Computed values

GeO3Sn [R-3] by the study of doping limits (r2SCAN+rVV10, against HSE06's band edges) -> p-type dopability limit above the valence band edge -0.23 eV, n-type Fermi-level limit below E_C 0.32 eV
tetragonal zircon BiO4V by the study of doping limits (r2SCAN, against HSE06's band edges) -> p-type dopability limit above the valence band edge 0.98 eV, n-type Fermi-level limit below E_C 0.57 eV